Computed values

AlGa$_{5}$N$_{2}$P$_{4}$ in Cm, neutral phosphorus-on-gallium antisite defect (P$_\text{Ga}$) (site 5 of 5), 36-atom host supercell, chemical potentials taken from the elemental phases by DFT (r2SCAN) → E$_{f}$ 2.42 eV
GaIn$_{5}$Se$_{2}$Te$_{4}$ in P3m1, neutral missing selenium atom (v$_\text{Se}$) (next to 6 In), 36-atom host supercell, chemical potentials taken from the elemental phases by hybrid DFT (HSE06) (remark: doubtful: it includes the strain energy of another functional's geometry) → E$_{f}$ 1.09 eV
RuPt6Pd in P4/mmm, neutral Pt vacancy (next to 8 Pt and 4 Ru), 32-atom cell, from the pure elements by DFT (PBEsol) → E$_{f}$ 0.95 eV
CdCl$_{6}$CsSc in P312, neutral cadmium self-interstitial (Cd$_\text{i}$), 27-atom host supercell, chemical potentials taken from the elemental phases by DFT (r2SCAN) → E$_{f}$ 1.19 eV
Fe$_{2}$Mg in Fd$\bar{3}$m, neutral iron-on-magnesium antisite defect (Fe$_\text{Mg}$), Mg-rich environment, 24 atoms per supercell by hybrid DFT (HSE06) (remark: doubtful: it includes the strain energy of another functional's geometry) → E$_{f}$ -0.23 eV
Hg$_{2}$MgS$_{5}$Zn$_{2}$ in R3m, neutral oxygen interstitial (O$_\text{i}$), 30-atom host supercell, chemical potentials taken from the elemental phases by SevenNet-l3i5+D3(BJ) (machine-learned potential) → E$_{f}$ -0.47 eV
ScPdP in P31m, neutral Sc-on-Pd antisite, 27-atom cell, from the pure elements by OFR2 (remark: doubtful: it includes the strain energy of another functional's geometry) → E$_{f}$ 0.83 eV
Pb$_{4}$S$_{3}$Se in P2/m, neutral missing sulfur atom (v$_\text{S}$) (site 2 of 3), 32-atom host supercell, chemical potentials taken from the elemental phases by r2SCAN+SOC (remark: doubtful: it includes the strain energy of another functional's geometry) → E$_{f}$ 2.17 eV
Ge$_{2}$PdPtTi$_{2}$ in Pm, neutral missing germanium atom (v$_\text{Ge}$) (site 6 of 8), 48-atom host supercell, chemical potentials taken from the elemental phases by DFT (r2SCAN) → E$_{f}$ 4.03 eV
B$_{2}$CoO$_{6}$Tl in R$\bar{3}$, neutral cobalt-on-boron antisite defect (Co$_\text{B}$), 30-atom host supercell, chemical potentials taken from the elemental phases by hybrid DFT (HSE06) (remark: doubtful: it includes the strain energy of another functional's geometry) → E$_{f}$ 3.52 eV
Al$_{5}$In$_{3}$P$_{6}$Sb$_{2}$ in Cm, neutral missing phosphorus atom (v$_\text{P}$) (site 1 of 6), 48-atom host supercell, chemical potentials taken from the elemental phases by PET-OMAD-S (machine-learned potential) → E$_{f}$ 3.76 eV
YSc2In3N6 in Pmm2, neutral In vacancy (site 3 of 3), 24-atom cell, from the pure elements by N12 (remark: doubtful) → E$_{f}$ 3.85 eV
Au$_{3}$Zn$_{13}$ in Amm2, neutral zinc-on-gold antisite defect (Zn$_\text{Au}$) (next to 1 Au and 11 Zn), Au-rich environment, 32 atoms per supercell by PET-OMat-S (machine-learned potential) → E$_{f}$ 0.69 eV
Au$_{2}$Ba$_{5}$Sr$_{2}$ in P$\bar{3}$m1, neutral strontium self-interstitial (Sr$_\text{i}$), 36-atom host supercell, chemical potentials taken from the elemental phases by DFT (PBEsol) (remark: doubtful: the cell, or its vacuum, may be too small for this result) → E$_{f}$ 0.98 eV
GaMg$_{14}$Zn in P$\bar{6}$m2, neutral missing magnesium atom (v$_\text{Mg}$) (next to 10 Mg and 2 Zn), 48-atom host supercell, chemical potentials taken from the elemental phases by PET-OMAD-S (machine-learned potential) → E$_{f}$ 0.73 eV
C$_{8}$Hf$_{5}$Zr$_{3}$ in P3m1, neutral missing zirconium atom (v$_\text{Zr}$) (site 2 of 3), 48-atom host supercell, chemical potentials taken from the elemental phases by hybrid DFT (HSE06) (remark: doubtful: it includes the strain energy of another functional's geometry) → E$_{f}$ 8.56 eV
AuPt in P4/nmm, neutral missing platinum atom (v$_\text{Pt}$), Pt-rich environment, 36 atoms per supercell by hybrid DFT (HSE06) (remark: doubtful: it includes the strain energy of another functional's geometry) → E$_{f}$ 1.22 eV
IrB3 in P-6m2, neutral B vacancy (4-fold site), 72-atom cell, Ir-rich by DFT (r2SCAN) (remark: doubtful) → E$_{f}$ 0.12 eV
Ge$_{2}$N$_{8}$Si$_{3}$Sn in R$\bar{3}$m, neutral missing nitrogen atom (v$_\text{N}$) (next to 1 Ge and 3 Si), 28-atom host supercell, chemical potentials taken from the elemental phases by DFT (PBEsol) → E$_{f}$ 3.57 eV
Fe$_{2}$NbPd$_{9}$ in P4/mmm, neutral missing palladium atom (v$_\text{Pd}$) (site 1 of 4), 48-atom host supercell, chemical potentials taken from the elemental phases by DFT (r2SCAN) (remark: not the ground state; doubtful: it includes the strain energy of another functional's geometry) → E$_{f}$ 1.65 eV
Bi$_{2}$BrO$_{4}$Sm in P4/mmm, neutral missing bromine atom (v$_\text{Br}$), 32-atom host supercell, chemical potentials taken from the elemental phases by MACE-MPA-0 (machine-learned potential) → E$_{f}$ 2.03 eV
Cd$_{3}$Te$_{8}$Zn$_{5}$ in Pmm2, neutral zinc-on-tellurium antisite defect (Zn$_\text{Te}$) (site 2 of 6), 32-atom host supercell, chemical potentials taken from the elemental phases by DFT (LDA) (remark: doubtful: it includes the strain energy of another functional's geometry) → E$_{f}$ 3.14 eV
GaInN$_{3}$Sc in P3m1, neutral missing gallium atom (v$_\text{Ga}$) (site 1 of 2), 36-atom host supercell, chemical potentials taken from the elemental phases by r2SCAN-L (remark: doubtful: it includes the strain energy of another functional's geometry) → E$_{f}$ 6.39 eV
BaHgKSb in F$\bar{4}$3m, neutral missing barium atom (v$_\text{Ba}$), 32-atom host supercell, chemical potentials taken from the elemental phases by PBEsol+D3 → E$_{f}$ 3.77 eV
Cd$_{3}$HgSe$_{2}$Te$_{2}$ in Pm, neutral missing selenium atom (v$_\text{Se}$) (next to 3 Cd and 1 Hg), 32-atom host supercell, chemical potentials taken from the elemental phases by hybrid DFT (HSE06) (remark: doubtful: it includes the strain energy of another functional's geometry) → E$_{f}$ 2.15 eV
Ba$_{5}$Ga$_{5}$Sn in P$\bar{6}$m2, neutral barium self-interstitial (Ba$_\text{i}$), 33-atom host supercell, chemical potentials taken from the elemental phases by SevenNet-l3i5 (machine-learned potential) → E$_{f}$ 2.30 eV
N$_{3}$NbTa$_{2}$ in P6$_{3}$/mmc, neutral missing nitrogen atom (v$_\text{N}$) (next to 6 Ta), 48-atom host supercell, chemical potentials taken from the elemental phases by SOGGA (remark: doubtful: it includes the strain energy of another functional's geometry) → E$_{f}$ 3.70 eV
SnGeSe4 in P-42c, neutral Sn-on-Ge antisite, 24-atom cell, from the pure elements by DFT (r2SCAN) → E$_{f}$ -0.15 eV
Sc6ZnSe5 in C2/m, neutral Se vacancy (site 1 of 3), 36-atom cell, from the pure elements by DFT (PBEsol) → E$_{f}$ 4.04 eV
BiIn$_{2}$Mg in P4/mmm, neutral carbon interstitial (C$_\text{i}$), 32-atom host supercell, chemical potentials taken from the elemental phases by GAM (remark: doubtful: it includes the strain energy of another functional's geometry) → E$_{f}$ 4.96 eV
NiRu$_{2}$W in P4/mmm, neutral nitrogen interstitial (N$_\text{i}$), 32-atom host supercell, chemical potentials taken from the elemental phases by hybrid DFT (HSE06) (remark: doubtful: it includes the strain energy of another functional's geometry) → E$_{f}$ 1.01 eV
MoNbS$_{6}$W in P3m1, neutral sulfur-on-tungsten antisite defect (S$_\text{W}$), 36-atom host supercell, chemical potentials taken from the elemental phases by rev-vdW-DF2 (remark: doubtful: it includes the strain energy of another functional's geometry) → E$_{f}$ 6.11 eV